* Sn-O bond scission in Sn(OH)<sub>3</sub>-OSi(OH)<sub>3</sub> (Sn silicate cluster model) by H<sub>2</sub>O<sub>2</sub> in water without O-O bond cleavage, explicit solvation by 3 further H2O, 1 mol dm⁻³ etchant, mechanism in which the metal first coordinates the new ligand: ωB97M-V/C-PCM//B3LYP-D4 (remark: this method missed its lab check; the change with temperature is unreliable; the metal has fewer neighbors than in many solids, so may react far more easily than its film; the metal may hold too few waters; ωB97M-V's barriers on metals are below measured ones; forms with a further bridge, which can be much lower, were left out) log10 of the Eyring rate constant per bond (s⁻¹) at 80 °C and 1 M etchant 5.2
* H<sub>3</sub>PO<sub>4</sub>-induced splitting of Sc(OH)F(H<sub>2</sub>O)-OSc(OH)<sub>2</sub>(H<sub>2</sub>O) (Sc<sub>2</sub>O<sub>3</sub> model cluster) at its Sc–O bond under aqueous conditions, explicit solvation by 3 further H2O, 1 mol dm⁻³ etchant, mechanism in which the metal first coordinates the new ligand: PBE0-D3(BJ)/SMD//B3LYP-D4 (remark: this method missed its lab check; the change with temperature is unreliable; rough, as its top isn't a saddle; the metal has fewer neighbors than in many solids, so may react far more easily than its film; the metal may hold too few waters; ωB97M-V's barriers on metals are below measured ones; forms with a further bridge, which can be much lower, were left out) log10 of the Eyring rate constant per bond (s⁻¹) at 80 °C and 1 M etchant 9.4, log10 of the Eyring rate constant per bond (s⁻¹) at 160 °C and 1 M etchant 10.2
* aqueous-phase silicon–oxygen bond cleavage by HF with participation of H<sub>3</sub>O⁺ in hydrogen silsesquioxane modeled as the SiH<sub>2</sub>(OSiH<sub>3</sub>)–OSiH<sub>3</sub> cluster, 3 more waters included explicitly, 1 mol dm⁻³ etchant with its components already associated, proceeds associatively: r2SCAN-D4/SMD//B3LYP-D4 (remark: this method missed its lab check; the change with temperature is unreliable) log10 of the per-bond transition state theory rate in s⁻¹ at 80 °C with 1 M preformed etchant complex 1.9
* Si–N bond cleavage by OH⁻ at Si(OH)<sub>2</sub>-NH in the Si(OH)<sub>2</sub>NH(SiH<sub>2</sub>NH) ring (silicon nitride cluster model) in aqueous solution, plus 3 explicit H2O, etchant conc. 1 M, proceeding associatively: DLPNO-CCSD(T)/CBS//B3LYP-D4 plus ωB97M-V/SMD solvation (remark: this method missed its lab check; the change with temperature is unreliable; ωB97M-V's Si-N barriers are far below those from measured etch rates) log10 of the Eyring rate constant per bond (s⁻¹) at 80 °C and 1 M etchant 4.4
* the aqueous cleavage of the Si-O bond of Si(CH3)(OH)2-OSiH3 (a cluster model of a low-k organosilicate) by HCl, 3 further explicit waters, etchant at 1 mol/L, its parts already together, associative path: r2SCAN-D4/SMD//B3LYP-D4 (remark: this method missed its lab check; the change with temperature is unreliable) log10 of the per-bond transition state theory rate in s⁻¹ at 80 °C with 1 M preformed etchant complex -2.0
* the aqueous cleavage of the Si-Si bond of Si(SiH3)(SnH3)(OH)-SiH3 (a cluster model of SiGeSn) by HF2⁻, 3 further explicit waters, etchant at 1 mol/L, associative path: PBE0-D3(BJ)/SMD//B3LYP-D4 (remark: this method missed its lab check; the change with temperature is unreliable; B3LYP-D4 and ωB97M-V disagree, so the saddle may be misplaced) log10 of the Eyring rate constant per bond (s⁻¹) at 80 °C and 1 M etchant -2.7
* HF<sub>2</sub>⁻-induced splitting of GeH(SiH<sub>3</sub>)F-SiH<sub>3</sub> (SiGe model cluster) at its Ge–Si bond under aqueous conditions, plus 3 explicit H2O, etchant conc. 1 M, proceeding associatively: r2SCAN-D4/SMD//B3LYP-D4 (remark: this method missed its lab check; the change with temperature is unreliable; rough, as its top isn't a saddle; ωB97M-V's barriers for Ge and SiGe are far above those from measured etch rates) log10 of the Eyring rate constant per bond (s⁻¹) at 80 °C and 1 M etchant -9.6
* hydrolytic cleavage in water of the silicon–chlorine bond on a halogen-etched silicon surface modeled as a SiH(SiH<sub>3</sub>)<sub>2</sub>–Cl cluster, associative route in pure H₂O, 3 explicit waters in addition to the reactants: r2SCAN-D4/SMD//B3LYP-D4 (remark: this method missed its lab check; the change with temperature is unreliable; rough, as its top isn't a saddle) log10 of the pseudo-first-order Eyring rate constant per bond in s⁻¹ at 80 °C in pure water 7.3, log10 of the pseudo-first-order Eyring rate constant per bond in s⁻¹ at 160 °C in pure water 7.1
* Si–O bond cleavage in Si(OH)<sub>3</sub>-OH by H2O in the aqueous phase, associative route in pure H₂O, 3 explicit waters in addition to the reactants: DLPNO-CCSD(T)/CBS//B3LYP-D4 plus ωB97M-V/SMD solvation (remark: this method missed its lab check; the change with temperature is unreliable) log10 of the pseudo-first-order Eyring rate constant per bond in s⁻¹ at 80 °C in pure water -3.7, log10 of the pseudo-first-order Eyring rate constant per bond in s⁻¹ at 160 °C in pure water -2.5
* aqueous cleavage of the Si-O bond of Si(OH)2-O in the ring Si(OH)2O(Si(OH)2O)2 (a cluster model of strained SiO2) by water, associative route in pure H₂O, 3 explicit waters in addition to the reactants: PBE0-D3(BJ)/SMD//B3LYP-D4 (remark: this method missed its lab check; the change with temperature is unreliable) log10 of the pseudo-first-order Eyring rate constant per bond in s⁻¹ at 80 °C in pure water -0.3, log10 of the pseudo-first-order Eyring rate constant per bond in s⁻¹ at 160 °C in pure water 0.2
* aqueous cleavage of the Si-C bond of Si(OH)3-CH2Cl (a cluster model of a low-k film, as made or after a plasma) by water, associative route in pure H₂O, 3 explicit waters in addition to the reactants: PBE0-D3(BJ)/SMD//B3LYP-D4 (remark: this method missed its lab check; the change with temperature is unreliable) log10 of the pseudo-first-order Eyring rate constant per bond in s⁻¹ at 80 °C in pure water -13.0, log10 of the pseudo-first-order Eyring rate constant per bond in s⁻¹ at 160 °C in pure water -10.0
* aqueous cleavage of the Si-Si bond of SiH-Si under the dimer of a nine-atom cage cut from Si(100) and capped with H (a cluster model of silicon) by F⁻, adduct-free direct pathway, 1 M etchant, 3 added explicit waters: r2SCAN-D4/SMD//B3LYP-D4 (remark: this method missed its lab check; the change with temperature is unreliable) log10 of the Eyring rate constant per bond (s⁻¹) at 80 °C and 1 M etchant -4.3